compound, case, theory, d_min(F) at the lowest-energy domain-wall site [angstrom], AIM charge of F (Bader partitioning) at its optimal site at the domain wall [e], shortest F bond length in the preferred domain [angstrom], q_Bader(F) in the preferred domain [e]
substitutional fluorine at the O site in the 180° polarization domain wall lying on (010) in Pca2_1 Hf0.5Zr0.5O2, "with the tetragonal pattern reversed and the polar layers in register, which is locally Pbca, cations ordered in planes that alternate along c, charge +1, defect at (0.25, 0.75, 0.25) of the non-polar parent's cell, 3-fold O site, one defect per 53 Å² of wall", r²SCAN+rVV10, 2.15, -0.82, 2.14, -0.82